Calculated properties

| crystal | space group | method | result |
|---|---|---|---|
| rhombohedral Sc₃In₃HfSe₈ | R3̄m, #166 | r²SCAN+SOC | valence-band spin-splitting energy 0.00 meV; spin-splitting coefficient αVB 0.00 eV Å; spin splitting ΔCB 0.00 meV; k-linear conduction-band spin-splitting coefficient 0.00 eV Å |
| triclinic Zr₂ON₂ | P1, #1 | r²SCAN+SOC | valence-band spin-splitting energy 7 meV; spin splitting ΔCB 0.00 meV |
| triclinic C₁₂H₁₀BrN₃O₂S | P1̄, #2 | r²SCAN+SOC | valence-band spin-splitting energy 0.00 meV; spin-splitting coefficient αVB 0.00 eV Å; spin splitting ΔCB 0.00 meV; k-linear conduction-band spin-splitting coefficient 0.00 eV Å |
| rhombohedral RbCd₄AsP₂ | R3̄m, #166 | r²SCAN+SOC | valence-band spin-splitting energy 0.00 meV; spin-splitting coefficient αVB 0.00 eV Å; spin splitting ΔCB 0.00 meV; k-linear conduction-band spin-splitting coefficient 0.00 eV Å |
| orthorhombic RbHgSe | Pmm2, #25 | r²SCAN+SOC | valence-band spin-splitting energy 8 meV; spin-splitting coefficient αVB 0.14 eV Å; spin splitting ΔCB 8 meV; k-linear conduction-band spin-splitting coefficient 0.31 eV Å |
| trigonal Ag₂Zr(PO₄)₂ | P3̄, #147 | r²SCAN+SOC | valence-band spin-splitting energy 0.00 meV; spin-splitting coefficient αVB 0.00 eV Å; spin splitting ΔCB 0.00 meV; k-linear conduction-band spin-splitting coefficient 0.00 eV Å |
| BiHgInS4 | Imma | r²SCAN+SOC | valence-band spin-splitting energy 0.00 meV; spin-splitting coefficient αVB 0.00 eV Å; spin splitting ΔCB 0.00 meV; k-linear conduction-band spin-splitting coefficient 0.00 eV Å |
| monoclinic C₁₈H₈N₄O₂ | C2/m, #12 | r²SCAN+SOC | valence-band spin-splitting energy 0.00 meV; spin-splitting coefficient αVB 0.00 eV Å; spin splitting ΔCB 0.00 meV; k-linear conduction-band spin-splitting coefficient 0.00 eV Å |
| monoclinic Sr₂ZnAsN | P2₁/m, #11 | r²SCAN+SOC | valence-band spin-splitting energy 0.00 meV; spin-splitting coefficient αVB 0.00 eV Å; spin splitting ΔCB 0.00 meV; k-linear conduction-band spin-splitting coefficient 0.00 eV Å |
| Ag2CdSnS4 | I-42m | r²SCAN+SOC | valence-band spin-splitting energy 1 meV; spin-splitting coefficient αVB 0.11 eV Å; spin splitting ΔCB 1 meV; k-linear conduction-band spin-splitting coefficient 0.15 eV Å |
| orthorhombic HgCd₂S₃ | Cmc2₁, #36 | r²SCAN+SOC | valence-band spin-splitting energy 0.00 meV; spin splitting ΔCB 0.00 meV |
| monoclinic C₁₅H₁₂N₂O₂S | P2₁, #4 | r²SCAN+SOC | valence-band spin-splitting energy 0.00 meV; spin splitting ΔCB 0.00 meV |
| hexagonal ordered Ba₀.₅Sr₀.₅As | P6̄2m, #189 | r²SCAN+SOC | valence-band spin-splitting energy 0.00 meV; spin splitting ΔCB 0.00 meV |
| monoclinic K₃(AsF₆)Cl₂ | C2/m, #12 | r²SCAN+SOC | valence-band spin-splitting energy 0.00 meV; spin-splitting coefficient αVB 0.00 eV Å; spin splitting ΔCB 0.00 meV; k-linear conduction-band spin-splitting coefficient 0.00 eV Å |
| monoclinic RbBeBr₃ | C2/m, #12 | r²SCAN+SOC | valence-band spin-splitting energy 0.00 meV; spin-splitting coefficient αVB 0.00 eV Å; spin splitting ΔCB 0.00 meV; k-linear conduction-band spin-splitting coefficient 0.00 eV Å |
| orthorhombic CuInZrSe₃ | Cmcm, #63 | r²SCAN+SOC | valence-band spin-splitting energy 0.00 meV; spin-splitting coefficient αVB 0.00 eV Å; spin splitting ΔCB 0.00 meV; k-linear conduction-band spin-splitting coefficient 0.00 eV Å |